HSE06 on r2SCAN geometries predicts that an In atom (bonded to 5 O and 1 H; to 5 O without the defect; 1.86 Å from the defect) at interstitial H (charge -1; as H on metal; nearest metals Zn at 1.8 Å, In at 1.9 Å, Zn at 2.5 Å, In at 3.4 Å and Zn at 3.5 Å) in a-InGaZnO₄ (cooling rate 3 K/ps) (remark: such values missed their lab check, which had only other elements; a learned potential made the glass; usually not the lowest form at this charge; includes a lasting rearrangement of the glass; the sign means little, as η is near 1) has a ¹¹⁵In nuclear quadrupole coupling constant (C_Q) of -148 MHz.